Q: What does r²SCAN+rVV10 give for a single Cu adatom on Cu(100) with a quarter monolayer of I (remark: the added element's arrangement is assumed)?
A: The d_min(adatom–Cu) at the lowest-energy adsorption site is 2.44 angstrom, the Δz from the clean surface's topmost atom, at the most stable binding site is -0.42 angstrom, the QTAIM (Bader) charge at the minimum-energy site is 0.20 e and the adatom local spin magnetic moment, magnitude, by Hirshfeld analysis at the energetically most favorable site is 0.00 μB.